[HSE06 ΔSCF on r2SCAN geometries] amorphous oxide of In and Zn in the atomic ratio 2:1, O atom (neighbours In at 2.11 Å (which has 5 O), In at 2.13 Å (5 O), In at 2.14 Å (5 O), Zn at 2.29 Å (3 O); 3.41 Å from the defect) at an O vacancy holding one H (charge -1; as H on metal; the missing O was bonded to 4 In; nearest metals In at 1.7 Å, In at 2.4 Å, In at 2.5 Å, In at 2.5 Å and Zn at 2.8 Å) (remark: not checked against measurements; a learned potential made the glass; it may ionize in a larger cell; metals trap two of the electrons, and in HSE06 such forms are almost never as stable as charge +1; includes a lasting rearrangement of the glass; without the cell's charged background, about 0.2 eV higher per unit of positive charge): core-level O 1s binding-energy shift (relative to its element's mean in the defect-free film) = 0.21 eV
[RPBE at r2SCAN's lattice] zinc-blende GaP [F-43m], O on P's site, charge -1, Cs symmetry: mean distance from O to 2 Ga neighbours (for the defect's O, 64-site cell, one k-point) = 1.933 Å
[GGA-PBEsol] Ru(0001) with hcp-site O at one-quarter-monolayer coverage in a (2×2) arrangement, band of the antisymmetric W-F stretch of F bonded to W (one mode per cell) at the reacting site after the step WF6 → WF5* + F*, 1.0 nm² per periodic cell (remark: the product may have lower forms): mean length of the stretching bonds = 1.837 Å
[rev-vdW-DF2] atomic I adsorbed on Al-terminated θ-CuAl2(001) precovered with 6.2 C2H5 per nm², slab cell with a surface area of 1.46 nm² (remark: the surface itself rearranges; the layer has a lower arrangement that the search missed): shortest bond from adsorbate I to surface Al = 2.72 Å
[r2SCAN on r2SCAN+rVV10 geometries] glassy Ga2O3, one Ar atom, lowest-energy interstitial site of one cell, centre 2.38 Å from the nearest pristine host atom, shortest contact with the host Ar···O 2.64 Å (remark: not checked against measurements; a learned potential made the glass): solution energy (from the free gas, negative if bound) = 1.05 eV
[HSE06 on r2SCAN geometries] amorphous Ga-Zn oxide (Ga:Zn = 1:1), Ga atom (bonded to 5 O; 2.64 Å from the defect) at an O vacancy holding one H (charge -1; as H on metal; the missing O was bonded to 2 Ga and 1 Zn; nearest metals Ga at 1.2 Å, Ga at 1.7 Å, Zn at 2.7 Å, Ga at 3.5 Å and Zn at 3.6 Å) (remark: such values missed their lab check; a learned potential made the glass; metals trap two of the electrons): quadrupole coupling C_Q of ⁷¹Ga = -23.2 MHz
[ωB97M-V/C-PCM//B3LYP-D4] the aqueous cleavage of the Si-O bond of Si(CH3)(OH)2-OSi(OH)3 (a cluster model of a low-k organosilicate) by HO2⁻ (keeping its O-O bond), 3 further explicit waters, etchant at 1 mol/L, associative path (remark: this method missed its lab check; the change with temperature is unreliable): log10 of the Eyring rate per bond in s⁻¹ (80 °C, 1 mol/L of etchant) = 2.0
[harmonic transition-state theory on optB88-vdW//rev-vdW-DF2] reaction Al(CH3CH(CH2)CH3)3I* → Al(CH3CH(CH2)CH3)2I* + CH3CH(CH2)CH3* on Al/Cu-terminated η2-CuAl(001) (axes b < c < a) (remark: the same calculation in rev-vdW-DF2 missed its lab check on barriers; no saddle was found on the path): log10 of the forward rate constant in s⁻¹ (200 °C) = 8.3, log10 of the forward rate constant in s⁻¹ (300 °C) = 9.4, log10 of the forward rate constant in s⁻¹ (400 °C) = 10.1, log10 of the backward rate constant in s⁻¹ (300 °C, per site at unit coverages) = 2.3
[r2SCAN+rVV10] monolayer of Al2Se2Te adopting the α-In2Se3 structure, layer sequence Se–Al–Te–Al–Se from top to bottom, AbCaB stacking with sixfold metals and central anion centred, polar-form lattice (remark: not checked against measurements; the gap closes away from the polar form, so it's sensitive to the k-mesh): energy relative to the polar form = 92.94 meV per 5-atom cell
[LC-ωPBE-D3(BJ)/SMD//B3LYP-D4] H3PO4 attack on a Cd(OH)(H2O)2-SeH cluster representing CdSe with Cd–Se bond rupture in aqueous medium, 1 M etchant, +3 explicit H2O, direct reaction, no adduct formed (remark: this method missed its lab check; the change with temperature is unreliable; the metal has fewer neighbors than in many solids, so may react far more easily than its film; the metal may hold too few waters; ωB97M-V's barriers on metals are below measured ones): log10 of the Eyring rate per bond in s⁻¹ (80 °C, 1 mol/L of etchant) = 6.0, log10 of the Eyring rate per bond in s⁻¹ (160 °C, 1 mol/L of etchant) = 7.5
[r2SCAN on r2SCAN+rVV10 geometries] bare, unpassivated (100) TiN, C atom (bonded to 2 H, N and C) of intact adsorbed HNEtMe, θ = 0.86 nm⁻² (remark: the hole is probably overscreened in this small cell): Bader charge of C (with the core hole, counting its charge) = -0.79 e, adsorbate's gain of Bader electrons with the core hole (which overstates the charge transfer) = 0.59
[rev-vdW-DF2//r2SCAN+rVV10] α-PdCl2(110), reaction PdBr* + Cl* + HBr(g) → PdBr2* + HCl(g) at a top Pd atom (originally bonded to 4 Cl), 1.55 nm² slab cell (remark: not checked against measurements): reaction energy of the ligand's uptake = -0.28 eV
[PBE0-D3(BJ)//ωB97X-D3(BJ)] ligand-exchange intermediate for MoF5(g) + AlI3(g) → MoF4I(g) + AlFI2(g), doublet, old and new bonds both present (remark: not checked against measurements): enthalpy at 298 K relative to the separated reactants = -134.3 kJ/mol
[HSE06 on r2SCAN+rVV10 geometries] wurtzite ZnO with substitutional Li on 8.33% of cations, charge-compensated by O vacancies on 4.17% of the O sublattice, cell relaxed to zero stress, single Zn44Li4O46 SQS, all units switched together via the layered hexagonal phase (remark: not checked against measurements): switching barrier = 104.5 meV per formula unit
[optB88-vdW//rev-vdW-DF2] Ru(cyclo[CH2CHCHCHCHCH]) adsorbed on Ru/Si-terminated CsCl-type RuSi(110) precovered with 14.4 Si per nm², slab cell with a surface area of 0.97 nm² (remark: the same calculation in rev-vdW-DF2 missed its lab check on clean surfaces): formation energy (against Ru(s), CH4(g) and H2(g)) = 5.10 eV, change in adsorption energy from the clean surface (positive if weaker) = -1.02 eV
[r2SCAN+rVV10] Cl-covered RuAl(110) (1.0 Cl/nm² on the terrace), etch step *RuCl + *Cl → RuCl2(g) (the Ru is an adatom, and takes Cl from the terrace), 1.00 nm² slab cell (remark: not checked against measurements; r2SCAN+rVV10's magnetism here may be an artefact): reaction energy (to the adsorbed products, before desorption) = 0.32 eV
[r2SCAN ΔSCF on r2SCAN+rVV10 geometries] (0001)-oriented α-Al2O3 with its surface hydroxylated to 15.3 bridging OH per nm², C atom (in a molecule with no bond to the surface; bonded to 3 H and N; one of 4 alike) of intact adsorbed SiMe2(NMe2)2, θ = 0.73 nm⁻² (remark: not checked against measurements): core-level C 1s binding-energy shift (relative to C bonded to 3 H and N in gaseous SiMe2(NMe2)2) = -0.78 eV, initial-state part of the C 1s shift (relative to C bonded to 3 H and N in gaseous SiMe2(NMe2)2) = 0.13 eV, final-state (screening) part of the C 1s shift (relative to C bonded to 3 H and N in gaseous SiMe2(NMe2)2) = -0.91 eV
[HSE06 on r2SCAN geometries] amorphous oxide of In and Ga in the atomic ratio 2:1, In atom (bonded to 6 O; 3.58 Å from the defect) at interstitial H (charge -1; as H on metal; nearest metals In at 1.8 Å, In at 2.0 Å, In at 2.1 Å, Ga at 3.2 Å and In at 3.5 Å) (remark: such values missed their lab check, which had only other elements; a learned potential made the glass; usually not the lowest form at this charge): quadrupole coupling C_Q of ¹¹⁵In = 285 MHz
[PBE0-D3(BJ)/SMD//B3LYP-D4 with no outer waters] the aqueous conversion of [Co(C6H18N4)(H2O)2]²⁺ (octahedral, quartet, ligand bound by 4 amine N) to [Co(C6H18N4)(H2O)]²⁺ (trigonal bipyramidal, quartet, ligand bound by 4 amine N), balanced by liquid water; ligand, in any protonation state: triethylenetetramine (remark: not checked against measurements): standard Gibbs energy change at 25 °C = -2.2 kJ/mol
[RPBE on rescaled r2SCAN geometries] orthorhombic nickel monosilicide [Pnma], pair of off-center substitutional C atoms on Ni sites, MnP structure type, 96-site cell, pair separation 2.78 Å (site separation 2.65 Å), no common host neighbour, one C with 3 Si and 1 Ni neighbours, the other C with 4 Si neighbours (remark: not checked against measurements; may include binding to the vacancy beside C; the interaction reaches far, so further shells and periodic images may matter): binding energy (positive if they attract) = 0.769 eV
[r2SCAN+rVV10] amorphous SiO2 surface with 4.1 OH groups per nm², band of the C-C stretch of CH bonded to two C and Hf (2 modes per cell) at the reacting site after the step O-H* + (O)2Hf(C5H5)(NMe2)* → (O)3Hf(C5H5)* + HNMe2 (earlier: HfCp(NMe2)3 binds at O-H and loses NMe2 as HNMe2, then the grafted group loses NMe2 as HNMe2 to another O-H), 1.5 nm² per periodic cell (remark: such values missed their lab check in r2SCAN+rVV10; one small patch, and a learned potential made the glass; the product may have lower forms): harmonic wavenumber (intensity-weighted mean) = 1392 cm-1, harmonic wavenumber with D in place of H = 1364 cm-1
[rev-vdW-DF2//r2SCAN+rVV10] β-Si3N4(0001) with F and NH coverages of 6.0 and 6.0 nm⁻², etch step (*N)2(*NH)SiF + H2O(g) → (*N)(*NH)SiF(OH) + *NH (H2O breaking the Si-N back bond (to *N)), A_cell = 1.50 nm² (remark: not checked against measurements): adsorption energy before reaction (negative if bound) = -0.39 eV, reaction energy (from the separated reactants to the product) = 0.82 eV, reaction energy (from the separated reactants to the product, at the best site found) = 0.12 eV
[r²SCAN] amorphous mixed oxide of indium, gallium and zinc in the atomic proportions 1:3:2, O atom (bonded to 3 In and 1 Zn; 3.64 Å from the defect) at interstitial H (charge -1; as a hydroxyl; nearest metals Ga at 2.5 Å, Zn at 2.5 Å, Zn at 2.6 Å, Ga at 2.7 Å and In at 2.9 Å) (remark: not checked against measurements; a learned potential made the glass; metals trap two of the electrons, and in HSE06 such forms are almost never as stable as charge +1; includes a lasting rearrangement of the glass; without the cell's charged background, about 0.2 eV higher per unit of positive charge; with the core hole its sign may differ): initial-state O 1s binding-energy shift (relative to its element's mean in the defect-free film) = -0.14 eV, initial-state O 1s binding-energy shift (relative to the same atom without the defect) = 0.09 eV
[TASK] O on N's site with added H near the interface of Si3N4 on the polar faces of Al0.25Ga0.75N, cation-polar (0001) Al0.25Ga0.75N/Si3N4 interface #1, site 4.1 Å into Al0.25Ga0.75N (remark: one site in one model; shallow levels aren't counted; the passivant doesn't stay bonded at the defect; its depth differs with its charge): stable charge with the Fermi level at the VBM of Al0.25Ga0.75N = 2 e, stable charge with the Fermi level at the CBM of Al0.25Ga0.75N = 0.00 e